Calculated properties

We ran PET-MAD-S 1.6 (machine-learned potential) on a neutral Cu vacancy (14-fold site) in YCu6Ge2 (space group P4/mmm) (36-atom cell, from the pure elements) and found that its formation energy E<sub>f</sub> is 0.92 eV. When neutral zinc on the palladium site in Pd<sub>2</sub>AuZn<sub>3</sub> (space group P4/mmm, tetragonal) (24-atom host supercell, chemical potentials taken from the elemental phases) is calculated with PET-OMAD-S (machine-learned potential), the formation energy E<sub>f</sub> is 1.15 eV. We ran r2SCAN+SOC on a neutral missing zirconium atom in Sc<sub>2</sub>ZrAl<sub>5</sub> (space group I4/mmm, tetragonal) (32-atom host supercell, chemical potentials taken from the elemental phases) (remark: doubtful: it includes the strain energy of another functional's geometry) and found that its formation energy E<sub>f</sub> is 3.04 eV. We ran r2SCAN on a neutral missing gallium atom (site 6 of 7) in Ga<sub>7</sub>P<sub>6</sub>Sb (space group R3m, rhombohedral) (42-atom host supercell, chemical potentials taken from the elemental phases) and found that its formation energy E<sub>f</sub> is 4.19 eV. When a neutral Sb-on-P antisite (site 1 of 2) in Ga7P2Sb5 (space group Cm) (42-atom cell, from the pure elements) is calculated with r2SCAN+SOC (remark: doubtful: it includes the strain energy of another functional's geometry), the formation energy E<sub>f</sub> is 0.06 eV. When a neutral Sc vacancy in Sc2HfB6 (space group P6/mmm) (27-atom cell, from the pure elements) is calculated with WC (remark: doubtful: it includes the strain energy of another functional's geometry), the formation energy E<sub>f</sub> is 5.64 eV. When a neutral nitrogen interstitial in Mo<sub>2</sub>Ir<sub>3</sub>Rh<sub>3</sub> (space group P-6m2, hexagonal) (24-atom host supercell, chemical potentials taken from the elemental phases) is calculated with BEEF-vdW (remark: doubtful: it includes the strain energy of another functional's geometry), the formation energy E<sub>f</sub> is 2.87 eV. When a neutral missing oxygen atom (site 2 of 3) in Sr<sub>2</sub>AlBiO<sub>6</sub> (space group P2<sub>1</sub>/c, monoclinic) (40-atom host supercell, chemical potentials taken from the elemental phases) is calculated with r2SCAN+D3(BJ)-ATM (remark: doubtful: it includes the strain energy of another functional's geometry), the formation energy E<sub>f</sub> is 2.23 eV. When neutral zinc on the platinum site (site 3 of 3) in Pt<sub>5</sub>AuZn<sub>2</sub> (space group Pbam, orthorhombic) (32-atom host supercell, chemical potentials taken from the elemental phases) is calculated with r2SCAN, the formation energy E<sub>f</sub> is -0.77 eV. When a neutral native magnesium interstitial in ordered Mg<sub>0.2</sub>Hg<sub>0.8</sub>Te (space group Cm, monoclinic) (30-atom host supercell, chemical potentials taken from the elemental phases) is calculated with vdW-DF-C09 (remark: doubtful: it includes the strain energy of another functional's geometry), the formation energy E<sub>f</sub> is 0.29 eV. When a neutral missing carbon atom (next to 3 Hf and 3 Mo) in Hf<sub>3</sub>MoC<sub>2</sub>Si<sub>2</sub> (space group P3m1, trigonal) (32-atom host supercell, chemical potentials taken from the elemental phases) is calculated with r2SCAN, the formation energy E<sub>f</sub> is 2.06 eV. When a neutral Pt-on-Br antisite in Cs2PtCl2Br2 (space group Pmm2) (28-atom cell, from the pure elements) is calculated with HSE06, the formation energy E<sub>f</sub> is 4.75 eV.